DFT results

Sc$_2$HfSe$_4$ in Cmmm | MS1 | formation energy from the elements: -1.60 eV atom⁻¹
SnSi2CGe2 in Imm2 | HSE | formation energy from the elements: 0.41 eV atom⁻¹
Ti$_4$Ta$_4$SeS$_3$ in I4mm | r2SCAN+D3(BJ) | volumetric mass density: 8.892 g/cm^3 | mean distance to the closest neighbouring atom: 2.533 Å | cell length a: 4.668 Å | lattice parameter c: 18.69 Å | mean Se–neighbor distance (5 nearest neighbors): 2.605 Å | mean S–neighbor distance (5 nearest neighbors): 2.495 Å
In2AlAs2Sb in Imm2 | r²SCAN | calculated bandgap: 0.41 eV
Pd2Au in I4/mmm | r2SCAN+SOC | atomic volume: 15.7 A^3/atom
SrAg$_2$Se$_2$ in I4/mmm | HSE | strong-absorption edge at α = 10 × 10⁴ cm⁻¹: 2.533 eV | reflectivity at 589 nm: 25.68 % | real part of the complex refractive index at 589 nm: 3.030 | extinction coefficient at 589 nm: 0.257 | real part of the complex refractive index at 193 nm: 2.078 | extinction coefficient at 193 nm: 1.695
Sr$_5$S$_4$Se in C2/m | PET-OMat-S (machine-learned potential) | Voigt–Reuss–Hill shear modulus: 30.79 GPa | Hill-averaged Young's modulus: 75.06 GPa | ν$_H$: 0.219 | longitudinal sound speed in the polycrystalline material: 4.774 km/s | polycrystalline transverse sound velocity: 2.863 km/s | θ$_D$ from elastic constants: 308.6 K
ZnSiPSb in I2$_1$2$_1$2$_1$ | LDA | calculated bandgap: 0.41 eV